Computed values

PBEsol ΔSCF on r²SCAN+rVV10 geometries predicts that an O atom (bonded to C; one of 3 alike) of gaseous tricarbonyl(nitrosyl)cobalt (Co(CO)3(NO)) (single molecule in vacuum) has an O 1s BE (vs. E_vac, one-point calibration to experiment) of 540.09 eV and an O 1s binding energy shift relative to O bonded to 2 H in gas-phase H2O of 0.18 eV.
r²SCAN+rVV10 with HSE06 band edges predicts that Fe_i in 2H-molybdenum disulfide (remark: a lower state may be missing; such peaks were too low in GaN) has a luminescence peak if a centre of charge 0 captures a hole radiatively of 0.68 eV.
ωB97X-D3(BJ) gives gaseous TaCpCl4⁺ (doublet, cation of: tetrachloro(cyclopentadienyl)tantalum) a lowest spin population on an individual chlorine atom from Hirshfeld analysis of 0.00 and a highest Hirshfeld spin population among the chlorine atoms of 0.49.
r²SCAN+rVV10 gives one Na atom adsorbed on 4% biaxially tensile-strained free-standing pristine monolayer h-BN (remark: not checked against measurements) a through-plane migration barrier across the sheet from the landing site of 8.15 eV.
DFT (PBEsol) predicts that the band of the torsion of OH bonded to Hf (one mode per cell) at the reacting site before the step O-H* + ZnEt2 → O-ZnEt* + C2H6 on hydroxyl-terminated monoclinic HfO2(-111) with 2.3 terminal and 2.3 bridged OH per nm² (cell area 1.3 nm²) (remark: such values missed their lab check in r2SCAN+rVV10) has a band position (harmonic approximation) of 537 cm⁻¹.
DFT-LDA predicts that Gd,Ti-codoped polar orthorhombic (Pca2_1) Hf0.5Zr0.5O2 with Gd on 12.5% and Ti on 6.25% of the cation sites and compensating vacancies on 3.12% of the O sites (at zero stress, single quasirandom Hf13Zr13Gd4Ti2O62 supercell without domain walls, tensor axes: 1 long axis, 3 along P (P = 0 in fluorite)) (remark: not checked against measurements; the polar phase is strongly distorted) has a second-order elastic constant C44 of 74 GPa, a second-order elastic constant C55 of 66 GPa and a second-order elastic constant C66 of 84 GPa.
B2GP-PLYP-D3(BJ)//ωB97X-D3(BJ) gives the gas-phase dissociation MoCl3(NCMe) → MoCl2(NCMe) + Cl (NCMe: acetonitrile) (remark: not checked against measurements) a D_0 of 2.95 eV.
optB88-vdW//rev-vdW-DF2 gives cyclo[CH(O)CHCHCHCHCH]* → C6H6* + O* on Ru(0001) (remark: the same calculation in rev-vdW-DF2 missed its lab check) an activation barrier relative to the adsorbed reactant of 0.43 eV.
transition-state theory on rev-vdW-DF2//r²SCAN+rVV10 gives the reaction [C5H14NSi]* + Mo(NtBu)2(NMe2)2 → NMe2* + [C5H14NSi]Mo(NtBu)2(NMe2)* (Mo(NtBu)2(NMe2)2 = bis(tert-butylimido)bis(dimethylamido)molybdenum) at a full inhibitor layer of (dimethylamino)trimethylsilane (bound by SiMe3(NMe2) → SiC5H14N* + ½ H2; 2.0 per nm²) on clean (110) surface of tungsten (1.48 nm² slab cell, gas phase at 10 Pa) (remark: not checked against measurements; its electronic state is in doubt; the product can fall back, so it assumes a further step that takes 1 s; with estimated vibrations) a lg(r_net / s⁻¹) per site, competing pathways excluded, T = 150 °C of -26.6, a lg(r_net / s⁻¹) per site, competing pathways excluded, T = 250 °C of -22.8 and a lg(r_net / s⁻¹) per site, competing pathways excluded, T = 350 °C of -21.1.
DFT (PBEsol) gives tetragonal (P42/nmc) ZrO2 with La on 3.12% of the cation sites, Ga on 3.12% of the cation sites and compensating vacancies on 1.56% of the O sites (stress-free, one quasi-random Zr30LaGaO63 cell) (remark: not checked against measurements) a pseudocubic short-axis length of 5.087 Å, an intermediate pseudocubic lattice parameter of 5.090 Å and a longest pseudocubic lattice parameter of 5.174 Å.
PBEsol on r²SCAN geometries predicts that the antiphase boundary on (110) in CdTe [F-43m] (after sliding sideways from the ideal structure, with 2×10²⁰ free electrons per cm³) (remark: not checked against measurements) has a planar fault energy of 866 mJ/m².
HSE06 hybrid DFT predicts that Na_i migration in zincblende boron nitride (path: the lowest for long-range travel, charge +1) (remark: not checked against measurements) has a diffusion energy barrier of 1.96 eV, a migration volume (positive if pressure raises the barrier) of 3.5 Å³, a strain derivative of the migration barrier for biaxial strain in the (001) plane (tensile positive) of -138 meV/%, a minimum strain derivative of the migration barrier over orientations, uniaxial stress along [110] (tensile strain positive) of -214 meV/% and a largest (most positive) strain coefficient of the migration energy among orientations, under uniaxial tension along [110] of 76 meV/%.
ωB97M-V//ωB97X-D3(BJ) predicts that the gas-phase dissociation AlH2F → AlH2 + F (remark: not checked against measurements) has a D_0 of 6.83 eV.
HSE06 hybrid DFT predicts that O_i in GaAs (gallium arsenide) (q = -2) has an isotropic on-site force constant of O of 9.6 eV/Å².
transition-state theory on optB88-vdW//r²SCAN+rVV10 predicts that HfCl4 adsorbed on a full inhibitor layer of (dimethylamino)trimethylsilane (bound by SiMe3(NMe2) + H* → SiC3H9* + C2H7N; 2.0 per nm²), less one molecule per cell, on β-Si3N4(0001) with 6.0 OH/nm² and 6.0 NH/nm² (1.50 nm² slab cell, gas phase at 10 Pa) (remark: not checked against measurements; the slab has a lower form; with estimated vibrations) has a common logarithm of the fraction of sites occupied by the intact molecule at equilibrium at 250 °C, disregarding reactions of 0.0.
r2SCAN meta-GGA predicts that interstitial H in amorphous In-Ga-Zn oxide (In:Ga:Zn = 2:2:1) (charge -1, with H bonded to Ga at 1.58 Å, and 2.68 Å from the nearest O) (remark: a learned potential made the glass; this method's wavenumbers just missed their lab check) has a highest H vibrational frequency in the harmonic approximation of 1770 cm⁻¹ and a net Bader charge of H of -0.43 e.
LC-ωPBE-D3(BJ)/SMD//B3LYP-D4 with no outer waters and a literature proton hydration energy gives the aqueous acid–base equilibrium [SnCl2(H2O)2] ⇌ [SnCl2(OH)]⁻ + H⁺ + H2O (remark: the same calculation in ωB97M-V/SMD missed its lab check; the method's mean absolute error on like measurements is 4.1 log units) a pKa (25 °C) of 3.9.
PBEsol on r²SCAN geometries predicts that Rh_Cu at the ISF on the (111) plane in Cu (copper) [Fm-3m, no. 225] (remark: not checked against measurements) has a segregation energy at the site closest to the fault plane (negative = bound) of 0.021 eV and an E_seg at the most stable site near the fault, negative for binding of -0.010 eV.
LAK ΔSCF on r²SCAN geometries predicts that a W atom (bonded to 1 O at 1.85 Å and 7 W at 2.66 to 3.20 Å; in the electrode's outer plane that the polarization points away from) in a stack of orthorhombic-phase Hf0.5Zr0.5O2 layer contacted on both sides by W(001), with oxygen added at 6.0 atoms nm⁻² (remark: atoms' shifts narrowly missed their lab check; one small model of the interface; the stack has a lower, rebuilt form) has a W 4f7/2 XPS peak position in binding energy (E_F = 0, calibrated to one measured peak) of 31.39 eV and a ΔE_B(W 4f) relative to the mean line inside the electrode of 0.36 eV.
rev-vdW-DF2 gives an ordered monolayer of the amine C4H11N (R-NH2 → RNH2*, R = butyl) on pristine (0001) face of the α polymorph of Al2O3 (grafting density 3.41 molecules/nm², 2 per simulation cell) (remark: this kind of calculation missed its lab check; such tilts were far too large) a mean tilt angle θ of the tails relative to the surface normal of 64 degrees.
r2SCAN meta-GGA gives the N-terminated rock-salt TiN(111) / C11b MoSi2(110) junction (stacking from bottom to top, 7:3 coincidence cell, strain ≤ 0.6%, close-packed rows rotated by 19° from one crystal to the next) (remark: an idealized interface) a net Bader charge per unit area of the lower TiN of -10.7 e/nm² and a net Bader charge per area σ_Bader of the upper MoSi2 of 10.7 e/nm².
r²SCAN+rVV10 gives a gain peak (mostly the bend of OH bonded to Si) in the infrared difference spectrum (after less before, reacting groups only, field normal to the surface, 20 cm-1 line width) of the step O-H* + O-Hf(C5H5)(NMe2)2* → (O)2Hf(C5H5)(NMe2)* + HNMe2 (earlier: HfCp(NMe2)3 binds at O-H and loses NMe2 as HNMe2) on amorphous SiO2 with a surface OH density of 4.1 nm⁻² (cell area 1.5 nm²) (remark: such values missed their lab check in r2SCAN+rVV10; one small patch, and a learned potential made the glass; the product may have lower forms) a band position (harmonic approximation) of 1135 cm⁻¹.
r2SCAN meta-GGA predicts that Si diffusion in bulk fcc Al (remark: this method missed its lab check) has a Si–V pair migration energy (Al sites) of 0.69 eV.
r2SCAN meta-GGA gives an ordered alloy with indium at a site fraction x = 1/6 on the gallium sublattice of GaN (gallium nitride) [P63mc, no. 186] (B4 parent lattice, cell formula Ga5InN6, cell symmetry P31m, total charge 0, shear plane (10-10), shear direction [-12-10], all other stresses zero) a volumetric strain at a shear strain of 1.4% of 0.0 %, a volumetric strain at a shear strain of 3.5% of 0.0 %, a volumetric strain at a shear strain of 7% of -0.1 %, a volumetric strain at a shear strain of 10.5% of -0.3 %, a volumetric strain at a shear strain of 14% of -0.5 % and a volumetric strain at a shear strain of 17.5% of -0.9 %.